Simulation summary

crystal	symmetry	system	method	remark	result
FeCoAl	P3m1	neutral Fe-on-Co antisite (8-fold site), 36-atom cell, from the pure elements	GGA-PBEsol	-	defect formation energy 0.5 eV
RhSn	No. 164	copper substituting for rhodium (Cu_Rh), 1/18 substitution	r²SCAN	-	DOS near E_F (about ±0.4 eV) 0.395 states/eV per atom
Y4Pd3Ge	No. 25	neutral vacant yttrium site (Va_Y) (next to 4 Ge and 3 Pd), 32-atom simulation cell, with respect to the elemental phases	r²SCAN	-	defect formation energy 3.4 eV
Rh2NiAl4(0001) surface	No. 166	thickness t = 20.0 Å	TASK	-	workfunction 4.2 eV
MnPt8	No. 139	-	PBEsol+DMFT	-	maximum PM-phase persistent d-shell moment 3.900 μ_B; maximum instantaneous local moment of a d shell 4.014 μ_B
TaVCrC2	R3m	-	GGA-PBEsol	-	lattice parameter a 2.974 Å; lattice constant c 20.50 Å; ρ 9.771 g/cc; ⟨d_NN⟩ 2.031 Å; separation of the closest pair of atoms 1.942 Å
CsRb2Cr3Se6	Cm	-	mBEEF	doubtful	average electron effective mass 0.51 mₑ
V3WAl2C2(11-20) surface	No. 156	thickness t = 4.4 Å	GGA-PBEsol	-	E_surf 3.0 J/m2
Nb3Ru4Cu(100) surface	No. 139	thickness t = 8.8 Å	HSE	-	workfunction 4.6 eV
Mg3Zn3Se5O	No. 155	-	HSE	-	computed band-gap energy 0.6 eV
BaCa4Pd5	P4/mmm	Pt substituting for Pd (13-fold site), 1 in 20	r2SCAN+rVV10	-	DOS near E_F (about ±0.4 eV) 0.331 states/eV per atom
manganese tungstate	No. 63	neutral vacant oxygen site (Va_O) (3-fold site), calculated in a cell of 36 atoms	HSE	not the ground state	computed largest eigenvalue gap in the neighborhood of the Fermi level 2.850 eV; computed energy gap between occupied and unoccupied states 2.850 eV; cell spin magnetic moment 30 μ_B; largest on-site spin moment 4.412 μ_B
TiTaB3(001) surface	No. 63	thickness t = 7.7 Å	HSE03	doubtful: it includes the strain energy of another functional's geometry	E_surf 4.0 J/m2
PtPb2	I4/mcm	(100) surface, 13.9 Å film	AM05	-	workfunction 3.5 eV
Y2TaNbO8	No. 1	nitrogen substituting for oxygen (N_O) (site 3 of 8), 1/24 substitution	r²SCAN	-	lattice parameter a 3.969 Å; unit-cell parameter b 7.076 Å; lattice constant c 7.122 Å; avg. dopant–NN distance 1.990 Å; volumetric strain based on volume per atom 0.625 %
Hf5ZrC3N3	No. 38	sulfur substituting for nitrogen (S_N) (next to 5 Hf and 1 Zr), 16.7% S doping	r²SCAN	-	DOS near E_F (about ±0.4 eV) 0.215 states/eV per atom